Computed values

Within HSE06, the Sb_Ge defect in Sr3GeO (space group Pnma) (12.5% Sb-doped) is found to have a calculated maximum bandgap in the neighbourhood of the Fermi energy of 0.607 eV and a calculated energy gap between occupied and unoccupied states of 0.000 eV. A (100) slab of strontium palladium phosphide SrPdP (space group I4_1md) (8.4-Å-thick slab) was studied in r2SCAN, where its vacuum work function equals 3.2 eV. intermetallic Mg2PtSn (space group P4/mmm) was studied in MACE-MPA-0 (machine-learned potential) (remark: without LO-TO splitting), where its highest phonon wavenumber at q = 0 (without LO–TO splitting) equals 243 1/cm. Sc4PAsBiSb (space group Imma) was studied in r2SCAN, where its average distance between Sb and its 6 nearest neighbours equals 2.844 Å.